First-principles data

ZB indium(III) phosphide, Au incorporated on the In sublattice (Au_In), 1×10^20 uncharged defects per cm³, each with 2 unpaired electrons by PBEsol (partly with r2SCAN force constants) + T-matrix and Boltzmann transport (remark: the same calculation in r2SCAN missed its lab check; leaves out scattering by the defect's spin or reorientation; from a small supercell, whose images affect the defect strongly; sensitive to a small gap between the defect's levels) -> mean phonon-defect scattering rate τ⁻¹ at a frequency of 0.5 THz 1.4 ns⁻¹, mean phonon-defect scattering rate τ⁻¹ at a frequency of 1 THz 130 ns⁻¹, mean phonon-defect scattering rate τ⁻¹ at a frequency of 1.5 THz 84 ns⁻¹, mean phonon-defect scattering rate τ⁻¹ at a frequency of 2 THz 65 ns⁻¹, mean phonon-defect scattering rate τ⁻¹ at a frequency of 3 THz 19 ns⁻¹